Simulation summary

crystal, space group, method, remark, result
ordered Ga0.6Al0.4P0.2As0.8, R3m, AM05, doubtful: it includes the strain energy of another functional's geometry, ΔE_f -0.4 eV/atom
TiTa2VC3, R3m, HSE06, -, average volume per atom 11 A^3/atom
KAgCdS2 (potassium silver cadmium sulfide), P2/c, LDA, -, average volume per atom 24 A^3/atom
TiNb2CN2, Cm, TM, -, calculated E_g 0.0 eV
CuAl4Si (copper aluminum silicide), R-3m, SCAN, doubtful: it includes the strain energy of another functional's geometry, ΔE_f -0.1 eV/atom
Rb2ZnGeTe4, I-42m, r2SCAN, -, ΔE_f -0.7 eV/atom
ordered Rb0.5K0.5Se3At, R3, PBE0, -, calculated E_g 2.9 eV
Pb3GeSi6, R3m, optB88-vdW, -, ΔE_f 0.4 eV/atom